compound	space group	method	result
CsTlNpBr6	P-31c, #163	r2SCAN+U	magnitude of the Np spin magnetic moment with spin-orbit coupling 2.84 μB; net spin magnetisation including spin-orbit coupling 2.88 μB per formula unit
Rb2TlNpF8	I-4m2, #119	r2SCAN+U	magnitude of the Np spin magnetic moment with spin-orbit coupling 1.70 μB; net spin magnetisation including spin-orbit coupling 1.88 μB per formula unit
CsNpWO6	Imma, #74	r2SCAN+U	magnitude of the Np spin magnetic moment with spin-orbit coupling 1.68 μB
CsRb2UF8	I-4m2, #119	r2SCAN+U	magnitude of the U spin magnetic moment with spin-orbit coupling 0.80 μB; net spin magnetisation including spin-orbit coupling 0.93 μB per formula unit
VTeI	P21/m, #11	r2SCAN+rVV10	magnitude of the V spin magnetic moment with spin-orbit coupling 2.05 μB; magnitude of the Te spin magnetic moment with spin-orbit coupling 0.16 μB; net spin magnetisation including spin-orbit coupling 2.01 μB per formula unit
K2UI2Br4	C2/m, #12	r2SCAN+U	magnitude of the U spin magnetic moment with spin-orbit coupling 1.86 μB
CrTi3Te6	R-3, #148	r2SCAN meta-GGA	magnitude of the Cr spin magnetic moment with spin-orbit coupling 3.61 μB; magnitude of the Ti spin magnetic moment with spin-orbit coupling 0.78 μB; net spin magnetisation including spin-orbit coupling 6.08 μB per formula unit
Hf3CoIrCuAl3	P-6, #174	r2SCAN meta-GGA	magnitude of the Co spin magnetic moment with spin-orbit coupling 0.91 μB; magnitude of the Ir spin magnetic moment with spin-orbit coupling 0.19 μB; net spin magnetisation including spin-orbit coupling 0.37 μB per formula unit
Rb2PbCuF6	I4/m, #87	r2SCAN+U	magnitude of the Cu spin magnetic moment with spin-orbit coupling 0.79 μB
Rb2NpO4	I4/mmm	r2SCAN+U	magnitude of the Np spin magnetic moment with spin-orbit coupling 0.90 μB
Mn2Am3Sb3O14	R-3m, #166	r2SCAN+U	magnitude of the Am spin magnetic moment with spin-orbit coupling 5.26 μB; net spin magnetisation including spin-orbit coupling 17.51 μB per formula unit
Ba3U2PuO9	Cm, #8	r2SCAN+U	magnitude of the Pu spin magnetic moment with spin-orbit coupling 4.07 μB; net spin magnetisation including spin-orbit coupling 7.68 μB per formula unit
NpAm2N4	Pbam, #55	r2SCAN meta-GGA	magnitude of the Np spin magnetic moment with spin-orbit coupling 0.01 μB; magnitude of the Am spin magnetic moment with spin-orbit coupling 5.22 μB
BiFe2Cl8	C2/m, #12	r2SCAN+U+rVV10	magnitude of the Fe spin magnetic moment with spin-orbit coupling 3.65 μB
CrFe4Ir	F-43m	r2SCAN meta-GGA	magnitude of the Cr spin magnetic moment with spin-orbit coupling 3.36 μB; magnitude of the Fe spin magnetic moment with spin-orbit coupling 2.69 μB; magnitude of the Ir spin magnetic moment with spin-orbit coupling 0.50 μB; net spin magnetisation including spin-orbit coupling 7.37 μB per formula unit
MnPd4PtAs	P4/mmm, #123	r2SCAN meta-GGA	magnitude of the Mn spin magnetic moment with spin-orbit coupling 4.23 μB; net spin magnetisation including spin-orbit coupling 4.53 μB per formula unit